one W atom adsorbed on the Ta-terminated side of a clean θ-TaN(0001) slab | rev-vdW-DF2 | distance to the closest Ta atom at the transition state for the easiest surface hop 2.48 Å | perpendicular height at the transition state for the most favourable hop, referenced to the clean surface's highest atom 1.92 Å | q_Bader at the saddle point of the easiest hop -0.53 e | adatom spin moment magnitude (Hirshfeld) at the lowest-barrier hopping saddle point 0.00 μB
single tungsten adatom on tantalum (110) subjected to 1.5% in-plane biaxial compression | r2SCAN+rVV10 | shortest distance to an Ta atom at the most stable adsorption site 2.48 Å | height above the topmost atom of the clean surface at the most stable adsorption site 1.70 Å | atoms-in-molecules (AIM) charge at the lowest-energy site -0.65 e | absolute value of the Hirshfeld-projected spin moment on the adatom, most stable site 0.00 μB